{"formula": "CuAu-I ordered InGaAs₂", "case": "temperature: 300", "xc": "Boltzmann equation in the hybrid HSE06", "orientationally averaged κph at T = 300 K from the BTE with HSE06 force constants [W/mK]": 21.91, "phonon thermal conductivity κph in the direction where it is lowest, from the Boltzmann equation with HSE06 at 300 K [W/mK]": 19.73, "ratio of largest to smallest principal lattice thermal conductivity at 300 K from the phonon Boltzmann equation at the HSE06 level": 1.17, "average phonon linewidth-to-frequency ratio at 300 K from the Boltzmann transport equation with HSE06 [%]": 0.78, "off-diagonal fraction κOD/κL at 300 K from phonon Boltzmann transport at the HSE06 level [%]": 0.31, "observed": "In0.5Ga0.5As (alloy, F-43m): thermal conductivity = 0.05 W/(cm K), or 5 W/(m K) (polycrystal, lattice part, minimum of the alloy series)"}